Computed values

HSE06 hybrid DFT gives Hf5Ru3 [P4/mmm, #123] an elastic stiffness coefficient c33 of 282.9 GPa, an elastic stiffness coefficient c44 of 85.70 GPa, a ν (Hill average) of 0.266, a longitudinal sound velocity vl (polycrystalline) of 4.675 km s⁻¹, a transverse acoustic velocity vT in polycrystalline form of 2.640 km s⁻¹ and an elastic Debye temperature θD of 333.1 K.

r2SCAN meta-GGA gives CaPb2Te3 [P-3m1, #164] (same cell size and shape as SrPb2Te3) an elastic stiffness coefficient c33 of 55.32 GPa, an elastic stiffness coefficient c44 of 30.21 GPa, a ν (Hill average) of 0.227, a longitudinal sound velocity vl (polycrystalline) of 3.136 km s⁻¹, a transverse acoustic velocity vT in polycrystalline form of 1.865 km s⁻¹ and an elastic Debye temperature θD of 186.1 K.

r2SCAN meta-GGA predicts that μ-Ta6Ni7 has an elastic stiffness coefficient c33 of 413.9 GPa, an elastic stiffness coefficient c44 of 92.52 GPa, a ν (Hill average) of 0.300, a longitudinal sound velocity vl (polycrystalline) of 5.188 km s⁻¹, a transverse acoustic velocity vT in polycrystalline form of 2.771 km s⁻¹ and an elastic Debye temperature θD of 386.0 K.

HISS gives Li4PtO4 [I4/m, #87] (remark: doubtful: it relaxed to a cell whose proportions differ from the given one's by over 8%) an elastic stiffness coefficient c33 of 124.8 GPa, an elastic stiffness coefficient c44 of 35.47 GPa and a ν (Hill average) of 0.295.